First-principles data

When Mg on Hf's site next to Ti on Hf's site in HfO2 in Pca21 is calculated with DFT-HSE06 (remark: Mg_Hf–Ti_Hf(-4) may not be converged), the net spin magnetic moment ms at defect charge -4 is 2 μB. We ran DFT-HSE06 on the N–In complex (N_As–In_Ga) in GaAs (gallium arsenide) and found that its net spin magnetic moment ms at defect charge 0 is 0 μB.